With GGA-PBEsol, we obtain for Mo₂MnV₂Co (space group C2/m, monoclinic) a longitudinal wave velocity of the polycrystalline aggregate of 6.649 km s⁻¹, a transverse elastic wave velocity in the polycrystal of 3.315 km s⁻¹ and a Debye temperature Θ_D from the average sound velocity of 474.1 K.
With MACE-MPA-0 (machine-learned potential), we obtain for ScTiCo₂ (space group Fm3̄m, cubic) a longitudinal wave velocity of the polycrystalline aggregate of 5.942 km s⁻¹, a transverse elastic wave velocity in the polycrystal of 2.879 km s⁻¹ and a Debye temperature Θ_D from the average sound velocity of 397.9 K.
With GGA-PBEsol, we obtain for NbW₃Rh₄Ni₈ (space group I4/mmm, tetragonal) a longitudinal wave velocity of the polycrystalline aggregate of 5.642 km s⁻¹, a transverse elastic wave velocity in the polycrystal of 2.786 km s⁻¹ and a Debye temperature Θ_D from the average sound velocity of 401.1 K.
With HISS, we obtain for MgZn₂V₂O₈ (space group C2/m, monoclinic) a longitudinal wave velocity of the polycrystalline aggregate of 6.944 km s⁻¹, a transverse elastic wave velocity in the polycrystal of 3.673 km s⁻¹ and a Debye temperature Θ_D from the average sound velocity of 550.9 K.
Calculations on fluorite-type radium fluoride with HISS yield a longitudinal wave velocity of the polycrystalline aggregate of 3.594 km s⁻¹, a transverse elastic wave velocity in the polycrystal of 1.869 km s⁻¹ and a Debye temperature Θ_D from the average sound velocity of 223.4 K.
With GGA-PBEsol, we obtain for V₆CrOs₄Ru (space group Imm2, orthorhombic) a longitudinal wave velocity of the polycrystalline aggregate of 6.056 km s⁻¹, a transverse elastic wave velocity in the polycrystal of 3.190 km s⁻¹ and a Debye temperature Θ_D from the average sound velocity of 450.9 K.
Calculations on TaV₅CrGa (space group Pmm2, orthorhombic) with GGA-PBEsol yield a longitudinal wave velocity of the polycrystalline aggregate of 5.998 km s⁻¹, a transverse elastic wave velocity in the polycrystal of 3.084 km s⁻¹ and a Debye temperature Θ_D from the average sound velocity of 432.0 K.
Calculations on Rb₂Li₄Ac₂Bi₃Sb (space group Cm, monoclinic) with GGA-PBEsol yield a longitudinal wave velocity of the polycrystalline aggregate of 2.803 km s⁻¹, a transverse elastic wave velocity in the polycrystal of 1.735 km s⁻¹ and a Debye temperature Θ_D from the average sound velocity of 179.0 K.
With HSE, we obtain for Ti₃Pd₂PtIn₃ (space group P6̄2m, hexagonal) a longitudinal wave velocity of the polycrystalline aggregate of 4.680 km s⁻¹, a transverse elastic wave velocity in the polycrystal of 2.431 km s⁻¹ and a Debye temperature Θ_D from the average sound velocity of 311.7 K.
Calculations on Rh₃Ni (space group Fmmm, orthorhombic) with r²SCAN yield a longitudinal wave velocity of the polycrystalline aggregate of 6.112 km s⁻¹, a transverse elastic wave velocity in the polycrystal of 3.391 km s⁻¹ and a Debye temperature Θ_D from the average sound velocity of 477.5 K.
With PET-OMat-S+D3(BJ) (machine-learned potential), we obtain for AlGa₄N₃As₂ (space group P1, triclinic) a longitudinal wave velocity of the polycrystalline aggregate of 6.165 km s⁻¹, a transverse elastic wave velocity in the polycrystal of 3.597 km s⁻¹ and a Debye temperature Θ_D from the average sound velocity of 480.7 K.
With HISS, we obtain for half-Heusler TiPtGe a longitudinal wave velocity of the polycrystalline aggregate of 5.313 km s⁻¹, a transverse elastic wave velocity in the polycrystal of 2.756 km s⁻¹ and a Debye temperature Θ_D from the average sound velocity of 355.9 K.